Calculated properties

We ran PBE0-1/3+SOC on monoclinic Cd3Se2Te (C2, No. 5) and found that its calculated band gap is 1.59 eV. When hexagonal PtRu (P-6m2, No. 187) is calculated with LDA+SOC, the average volume per atom is 14.0 Å³/atom. We ran hybrid DFT (HSE06) on orthorhombic Al2In2NP3 (Pmm2, No. 25) (uniaxial strain ∥ [010]: -3%) and found that its largest P–ligand distance in the first coordination shell is 2.514 Å and its mean lateral strain ε_lat is 0.812 %. When rhombohedral In2Ga3S2 (R-3m, No. 166) is calculated with PET-OMAD-S (machine-learned potential), the formation energy per atom is -0.06 eV/atom. We ran DFT-PBEsol on orthorhombic Cu2SrO4 (Pmna, No. 53) (remark: doubtful) and found that its static dielectric constant ε0 is 10.4. When CaIn2As2 (R-3m) is calculated with DFT (r2SCAN), the bulk modulus K is 53 GPa. When rhombohedral TlSiP (R3m, No. 160) is calculated with DFT-PBEsol, the elastic modulus C44 is 29.48 GPa, the Hill-averaged Poisson ratio is 0.271, the longitudinal acoustic velocity (polycrystalline average) is 4.273 km/s, the aggregate shear-wave velocity VS is 2.396 km/s and the Debye temperature from elastic constants is 273.9 K. When Ta2WMo2C5 (P3m1) is calculated with optPBE-vdW, the formation energy per atom is -0.23 eV/atom. We ran DFT-PBEsol on Ag2HgPbS2Te2 (Fmm2) and found that its formation energy per atom is -0.07 eV/atom. We ran MACE-MPA-0 (machine-learned potential) on rhombohedral Zr2GeC (R3m, No. 160) and found that its formation energy per atom is -0.79 eV/atom. We ran PBEsol+DMFT on hexagonal InNi2Au3 (P-6m2, No. 187) and found that its calculated band gap is 0.00 eV. We ran PBEsol+D3(BJ) on orthorhombic Al5N2Sb3 (Imm2, No. 44) and found that its electronic DOS in a window of about ±0.2 eV centered on the Fermi energy is 0.199 states/eV per atom.